Simulation summary

[SevenNet-0 (machine-learned potential)] ordered In0.25Al0.75N (Amm2), neutral vacant Al site (site 2 of 2), 32-atom cell, from the pure elements: formation energy = 8.4 eV
[r2SCAN] WRu3SiGe (I4/mmm): volume = 14 Å³/atom
[PBEsol] plutonium monosilicide (Pnma), Ge-on-Si substitution, 12.5% Ge: lattice constant a = 7.842 Å, lattice constant b = 3.827 Å, lattice constant c = 5.630 Å, mean distance from the doped site to its 2 nearest neighbours = 2.471 Å, change in volume per atom = 0.962 %
[PBEsol] niobium bismuth antimonide Nb12Bi3Sb (Fm-3): density of states within about 0.4 eV of the Fermi level = 0.668 states/eV per atom, energy of mixing from Nb3Bi and Nb3Sb in the Pm-3n structure = 0.317 meV/atom
[MACE-MPA-0 (machine-learned potential)] BaPtZnIn (R3m), Fe substituting for Pt, 1 in 8: substitution energy = 2.6 eV
[r2SCAN] AlBAs2 (P1), neutral As vacancy (site 1 of 6), 24-atom cell, from the pure elements: formation energy = 3.0 eV
[r²SCAN-L] Ba3Ga5 (P63/mmc): density of states within about 0.4 eV of the Fermi level = 0.443 states/eV per atom
[HISS] iron silicide Fe8Si (I4/mmm), (101) slab, 12.5 Å film: computed band gap = 0.0 eV